Relaxed structures from a DFT study of these cases:
- solid Fe(C10H16NO)(C5H5) (C10H16NO has SMILES CC([c-]1ccc(CO)c1)N(C)C); molecular crystal
- gaseous Fe(C10H16NO)(C5H5) (C10H16NO has SMILES CC([c-]1ccc(CO)c1)N(C)C)

They can include metastable forms, forms that only their symmetry keeps from distorting, and reference structures, such as a clean host or a free molecule. Many lattices were held, and may come from another functional.

The crystal (Fe(C10H16NO)(C5H5)), relaxed in rev-vdW-DF2 with the lattice free:
{"group": "P2_12_12_1", "cell": {"a": 6.177, "b": 10.394, "c": 20.473}, "sites": [["C", "4a", 0.0311, 0.8421, 0.5436], ["C", "4a", 0.0531, 0.6452, 0.8846], ["C", "4a", 0.0805, 0.5435, 0.8375], ["C", "4a", 0.0824, 0.9466, 0.5007], ["C", "4a", 0.0965, 0.4981, 0.6721], ["C", "4a", 0.1011, 0.1327, 0.243], ["C", "4a", 0.105, 0.1088, 0.0572], ["C", "4a", 0.1244, 0.0193, 0.6939], ["C", "4a", 0.1696, 0.1852, 0.6184], ["C", "4a", 0.1705, 0.9231, 0.7475], ["C", "4a", 0.1925, 0.0233, 0.009], ["C", "4a", 0.2212, 0.7009, 0.9291], ["C", "4a", 0.2221, 0.8917, 0.1662], ["C", "4a", 0.2239, 0.8079, 0.5785], ["C", "4a", 0.2432, 0.9059, 0.3284], ["Fe", "4a", 0.147, 0.9957, 0.5953], ["H", "4a", 0.0225, 0.5566, 0.2544], ["H", "4a", 0.028, 0.4976, 0.0317], ["H", "4a", 0.0504, 0.8854, 0.1777], ["H", "4a", 0.0532, 0.843, 0.7431], ["H", "4a", 0.0612, 0.6091, 0.425], ["H", "4a", 0.0695, 0.9222, 0.3199], ["H", "4a", 0.0719, 0.2001, 0.2834], ["H", "4a", 0.0794, 0.1827, 0.1962], ["H", "4a", 0.1063, 0.9464, 0.984], ["H", "4a", 0.1171, 0.5231, 0.6201], ["H", "4a", 0.1265, 0.2964, 0.9512], ["H", "4a", 0.1413, 0.7351, 0.9744], ["H", "4a", 0.1606, 0.3737, 0.4432], ["H", "4a", 0.1654, 0.5776, 0.7021], ["H", "4a", 0.1882, 0.4095, 0.682], ["H", "4a", 0.2041, 0.1769, 0.798], ["H", "4a", 0.2292, 0.4894, 0.8291], ["H", "4a", 0.2351, 0.1192, 0.8802], ["H", "4a", 0.2369, 0.7326, 0.6152], ["H", "4a", 0.2472, 0.258, 0.5881], ["H", "4a", 0.2475, 0.8589, 0.8721], ["N", "4a", 0.1332, 0.9768, 0.8146], ["O", "4a", 0.1555, 0.1978, 0.3992]]}

A free molecule (15 C, 1 Fe, 21 H, 1 N and 1 O atoms), relaxed in rev-vdW-DF2:
39
pbc="F F F"
H -2.544 -2.122 -2.598
H -1.811 3.285 0.595
H -3.386 2.788 1.25
H -2.656 1.863 -0.097
H -2.145 -0.132 3.006
H -2.901 -0.196 1.379
H -3.581 0.864 2.648
H 0.424 2.908 2.523
H 1.582 2.064 1.448
H 0.325 3.104 0.758
H -0.202 -2.771 -2.887
H -0.444 -3.478 -1.265
H -0.101 0.492 2.336
H 2.226 -2.596 1.06
H 2.463 -2.928 -1.621
H 2.785 -0.009 1.637
H 3.162 -0.542 -2.703
H 3.358 1.266 -0.692
H 0.021 -0.056 -3.111
H 0.25 1.956 -1.315
H -0.844 -1.691 0.864
O -2.173 -2.913 -2.164
N -1.785 1.589 1.855
C -2.434 2.414 0.844
C -2.64 0.473 2.23
C 0.538 2.386 1.563
C -0.767 -2.671 -1.94
C -0.399 1.179 1.522
C 2.515 -1.83 0.344
C 2.64 -2.005 -1.073
C 2.808 -0.46 0.647
C 3.01 -0.744 -1.645
C 3.113 0.212 -0.582
C -0.162 -0.129 -2.039
C -0.041 0.932 -1.087
C -0.615 -0.991 0.061
C -0.512 -1.333 -1.331
C -0.319 0.407 0.224
Fe 1.24 -0.587 -0.647

A free molecule (15 C, 1 Fe, 21 H, 1 N and 1 O atoms), relaxed in rev-vdW-DF2:
39
pbc="F F F"
H 2.344 -3.29 0.636
H -4.006 1.774 -2.125
H -3.139 3.127 -1.347
H -3.753 1.761 -0.359
H -0.542 0.928 -2.915
H -1.164 2.612 -2.923
H -2.147 1.286 -3.603
H -1.329 3.455 0.082
H 0.088 2.67 0.817
H 0.08 3.04 -0.923
H 0.152 -3.851 -0.326
H 1.076 -3.689 -1.842
H -1.787 1.047 0.515
H 2.345 1.241 2.418
H -0.342 1.038 2.746
H 3.367 -1.263 2.298
H -0.981 -1.596 2.817
H 1.303 -3.023 2.577
H 2.957 -1.111 -0.964
H 1.85 1.352 -0.713
H -1.362 -1.613 -0.388
O 2.253 -3.797 -0.195
N -2.074 1.255 -1.513
C -3.292 2.023 -1.324
C -1.446 1.543 -2.794
C -0.545 2.701 -0.083
C 1.026 -3.355 -0.792
C -1.157 1.317 -0.354
C 1.778 0.316 2.504
C 0.36 0.208 2.676
C 2.318 -1.009 2.437
C 0.02 -1.183 2.711
C 1.231 -1.936 2.567
C 1.899 -0.891 -0.833
C 1.31 0.407 -0.701
C -0.378 -1.163 -0.52
C 0.853 -1.87 -0.72
C -0.106 0.246 -0.505
Fe 0.94 -0.709 0.957
